Simulation summary

Q: What does r2SCAN give for Rh5Pd4 (space group I4/mmm, tetragonal)?
A: The calculated density is 12.12 g/cm^3, the mean nearest-neighbour distance is 2.686 Å, the cell parameter a is 8.201 Å, the lattice constant c is 3.829 Å and the ⟨d_NN⟩ (Pd site, 12-fold coordination) is 2.732 Å.

Q: What does PBEsol give for cubic Laves phase ZrFe2?
A: The calculated density is 8.140 g/cm^3, the mean nearest-neighbour distance is 2.587 Å, the cell parameter a is 6.918 Å and the ⟨d_NN⟩ (Zr site, 16-fold coordination) is 2.900 Å.
When it is measured, the density is 7614 kg/m³ (C15 Laves, polycrystal, X-ray density) and a = 7.072 Å (C15 (MgCu2 type)).